Computed values

formula, system, functional, remark, result
P on Si's site with added H near the interface of HfO2/SiO2 on Si(001), "2.1 Å inside the Si from interface 1, where its top (001) surface meets SiO2", hybrid DFT (HSE06), one site in one model; this method missed its lab check, "a_iso (29Si, atom with the most spin, q = +1) -227.6 MHz"
O vacancy with added N near the interface of SiO2 on the (001) surface of Si (model 3), at a depth of 0.4 Å in amorphous SiO2 from interface 1, hybrid DFT (HSE06), one site in one model; the defect moves or rebonds away from this site; its rebonding leaves an atom further out short of a bond; this method missed its lab check, "a_iso (29Si, atom with the most spin, q = 0) -263.8 MHz"